First-principles data

Gd2Si2O7 [P2_1/c], interstitial Al atom (Al_i) | r²SCAN | volume that one added Al atom takes up 41.8 Å³ | change of the cell's net moment with one Al atom added 0.10 μB